B3LYP-D4/C-PCM gives the intermediate in the aqueous cleavage of the Si-Si bond of SiH(OH)-Si on an edge of a ten-atom cage cut from silicon and capped with H, as on a (100) face (a cluster model of silicon) by acid hydrolysis with H3O⁺ (3 further explicit waters, etchant at 1 mol/L, direct path with no adduct; at this point: with the bond broken and a new group on the center) a Si-Si distance (bond to the leaving group) of 4.056 Å.
B3LYP-D4/C-PCM gives the fourth transition state in the aqueous cleavage of the Si-Si bond of SiH3-SiH3 (a cluster model of silicon) by F⁻ (6 further explicit waters, etchant at 1 mol/L, associative path; at this point: H transfer) a Si-Si distance (bond to the leaving group) of 4.345 Å and a magnitude of the imaginary frequency of 932 cm-1.
ωB97X-D3(BJ) gives the gas-phase oxidative-addition TS for RhH(PF$_{3}$)$_{3}$ + Si$_{2}$H$_{6}$ → RhH(SiH$_{3}$)$_{2}$(PF$_{3}$)$_{3}$ (singlet path) a Si-Si distance (breaking bond) of 2.38 Å, a Si-Si Mayer bond order (breaking bond) of 0.85, a Rh-Si distance (shorter forming bond) of 2.92 Å, a Rh-Si Mayer bond order (shorter forming bond) of 0.18, a Rh-Si distance (longer forming bond) of 2.97 Å and a Rh-Si Mayer bond order (longer forming bond) of 0.16.
B3LYP-D4/C-PCM predicts that the second transition state in the aqueous oxidation of the Si-Si bond of SiF3-SiH2BH3⁻ (a cluster model of boron-doped silicon) by peracetic acid (3 further explicit waters, etchant at 1 mol/L, multistep oxidation; at this point: Si-O forms, Si-Si breaks, O-O breaks and H transfer) has a Si-Si distance (bond to the leaving group) of 2.409 Å and a magnitude of the imaginary frequency of 455 cm-1.
B3LYP-D4/C-PCM gives the first transition structure for solution-phase (water) oxidation of the Si–Si linkage of SiF$_{3}$–SiH$_{2}$OH, a silicon cluster model, by HO$_{2}$⁻ (3 further explicit waters, etchant at 1 mol/L, multistep oxidation; at this point: Si-O forms and 3 H transfers) a Si-Si distance (bond to the leaving group) of 2.355 Å, a magnitude of the imaginary frequency of 197 cm-1, a Si-O distance (forming bond) of 1.868 Å and an angle between the forming bond and the bond to the leaving group of 93 degrees.
B3LYP-D4/C-PCM gives the second intermediate in the aqueous cleavage of the Si-Si bond of SiHF-Si on an edge of a ten-atom cage cut from silicon and capped with H, as on a (100) face (a cluster model of silicon) by water (helped by H3PO4) (3 further explicit waters, etchant at 1 mol/L, associative path; at this point: with the bond broken and a new group on the center) a Si-Si distance (bond to the leaving group) of 4.248 Å, a Si-O distance (new bond) of 1.647 Å and an angle between the new bond and the bond to the leaving group of 39 degrees.
B3LYP-D4/C-PCM predicts that the first intermediate in the aqueous cleavage of the Si-Si bond of SiF3-SiH2CH3 (a cluster model of carbon-doped silicon) by OH⁻ (3 further explicit waters, etchant at 1 mol/L, associative path; at this point: adduct) has a Si-Si distance (bond to the leaving group) of 2.345 Å, a Si-O distance (new bond) of 1.688 Å and an angle between the new bond and the bond to the leaving group of 125 degrees.
B3LYP-D4/C-PCM gives the first intermediate in the aqueous cleavage of the Si-Si bond of Si(OH)3-SiH(SiH3)2 (a cluster model of silicon) by OH⁻ (3 further explicit waters, etchant at 1 mol/L, associative path; at this point: adduct) a Si-Si distance (bond to the leaving group) of 2.371 Å.
B3LYP-D4/C-PCM predicts that the first intermediate in the aqueous oxidation of the Si-Si bond of Si(OH)3-SiH2CH3 (a cluster model of carbon-doped silicon) by peracetic acid (3 further explicit waters, etchant at 1 mol/L, multistep oxidation; at this point: adduct) has a Si-Si distance (bond to the leaving group) of 2.376 Å.
B3LYP-D4/C-PCM predicts that the first intermediate in the aqueous cleavage of the Si-Si bond of Si(SiH3)F2-SiH3 (a cluster model of silicon) by HF2⁻ (1 further explicit water, etchant at 1 mol/L, associative path; at this point: adduct) has a Si-Si distance (bond to the leaving group) of 2.356 Å.
B3LYP-D4/C-PCM predicts that the second transition structure in the aqueous cleavage of the silicon-silicon bond of SiF$_{3}$-SiH$_{2}$SiH$_{3}$ (a cluster model of silicon) by HF$_{2}$⁻ (3 further explicit waters, etchant at 1 mol/L, associative path; at this point: Si-F forms and H transfer) has a Si-Si distance (bond to the leaving group) of 2.361 Å, a magnitude of the imaginary frequency of 150 cm-1, a Si-F distance (forming bond) of 2.368 Å and an angle between the forming bond and the bond to the leaving group of 78 degrees.
B3LYP-D4/C-PCM predicts that the first intermediate in the aqueous cleavage of the Si-Si bond of Si(SiH3)(OH)2-SiH3 (a cluster model of silicon) by OH⁻ (6 further explicit waters, etchant at 1 mol/L, associative path; at this point: adduct) has a Si-Si distance (bond to the leaving group) of 2.384 Å.